HISS predicts that monoclinic PZT 50/50 (Pb₂ZrTiO₆) (Cm) ((010)-plane biaxial strain: -4.5%) (remark: without LO-TO splitting) has a highest zone-center phonon of 861 cm-1. HSE predicts that trigonal MgHgTe₂ (P3m1) has a calculated band gap of 1.0 eV. HISS gives tetragonal Ga₇PBi₆ (I4̄m2) a density of states within about 0.4 eV of the Fermi level of 0.039 states/eV per atom. LDA predicts that trigonal AlGa₃P₄ (P3m1) (under +5.4% shear between [0001] and [11̄00]) (remark: without LO-TO splitting) has a highest zone-center phonon of 448 cm-1.